* In3 on S-deficient monolayer MoS2 (freestanding, one S vacancy per 16 top S sites), lowest-energy isomer identified, without surface reaction: r2SCAN+rVV10 (remark: this method missed its lab check; each separated part has a vacancy of its own; a much lower form may have been missed; the flat form isn't level) binding energy per atom against isolated adatoms (positive if bound) -0.26 eV, energy to detach one atom as an isolated adatom -0.44 eV
* adsorbed Cu cluster of size n = 4 on Si(110) whose top Si atoms each carry one H, lowest-energy isomer identified, without surface reaction: r2SCAN+rVV10 (remark: this method missed its lab check; rests on an intact structure that is metastable against reacting with the surface) binding energy per atom against isolated adatoms (positive if bound) 0.68 eV, energy to detach one atom as an isolated adatom 1.57 eV, energy per atom relative to the bulk metal 1.66 eV, binding energy per atom against free atoms (positive if bound) 2.47 eV, energy to split into adsorbed clusters of 2 and 2 atoms 1.70 eV
* Ag_2/TiN(111)-Ti (clean surface, Ti-terminated), lowest-energy isomer identified, without surface reaction: r2SCAN+rVV10 (remark: this method missed its lab check; the program warned about an electronic state; the slab's magnetism may be an artefact) binding energy per atom against isolated adatoms (positive if bound) 0.08 eV, energy to detach one atom as an isolated adatom 0.17 eV, energy per atom relative to the bulk metal -0.14 eV, binding energy per atom against free atoms (positive if bound) 3.31 eV
* a 4-atom Cu cluster on α-cristobalite SiO2(101) with 4.9 NH2 per nm², lowest form found, unreacted with the surface: r2SCAN+rVV10 (remark: this method missed its lab check; may include a change of the surface itself; the surface is metastable, as it has a lower form; the flat form isn't level) binding energy per atom against isolated adatoms (positive if bound) 1.27 eV, energy to detach one atom as an isolated adatom 1.85 eV, energy per atom relative to the bulk metal 1.80 eV, binding energy per atom against free atoms (positive if bound) 2.34 eV, energy to split into adsorbed clusters of 2 and 2 atoms 1.11 eV
* W2 cluster on Cu(111), lowest-energy isomer identified, without surface reaction: PBEsol (remark: the same calculation in r2SCAN+rVV10 missed its lab check) binding energy per atom against isolated adatoms (positive if bound) 1.92 eV, energy to detach one atom as an isolated adatom 3.84 eV, energy per atom relative to the bulk metal 3.65 eV, binding energy per atom against free atoms (positive if bound) 5.49 eV
* Mo2 cluster adsorbed on the bare theta-TaN(0001) surface with Ta termination, lowest-energy isomer identified, without surface reaction: r2SCAN+rVV10 (remark: this method missed its lab check; the program warned about an electronic state; the slab's magnetism may be an artefact) binding energy per atom against isolated adatoms (positive if bound) 0.35 eV, energy to detach one atom as an isolated adatom 0.70 eV, energy per atom relative to the bulk metal 0.66 eV, binding energy per atom against free atoms (positive if bound) 5.33 eV
* 6-atom Ag cluster on Ru(0001), with a full layer of H in fcc hollows, lowest-energy isomer identified, without surface reaction: PBEsol (remark: the same calculation in r2SCAN+rVV10 missed its lab check) binding energy per atom against isolated adatoms (positive if bound) 0.42 eV, energy to detach one atom as an isolated adatom 0.48 eV, energy per atom relative to the bulk metal 0.70 eV, binding energy per atom against free atoms (positive if bound) 2.39 eV, energy to split into adsorbed clusters of 4 and 2 atoms 0.66 eV, energy to split into adsorbed clusters of 3 and 3 atoms 0.60 eV